compound	system	method	remark	exit angle of the reflected Ar (from the normal) [degrees]	scattering angle of the reflected Ar (from its incident direction) [degrees]
hydroxylated monoclinic-HfO2(-111) carrying 2.3 terminal and 2.3 bridging OH/nm², after 4.6/nm² substitutions of Cl for OH	one impact of a neutral 25 eV Ar atom, incident along the normal, aimed at a point 0.1 Å from the highest Hf atom, on a line that passes 1.97 Å from Cl 1.2 Å above the top and 0.10 Å from Hf 0.3 Å below the top, slab at 0 K	r2SCAN molecular dynamics	not checked against measurements; one trajectory, not a mean	28	152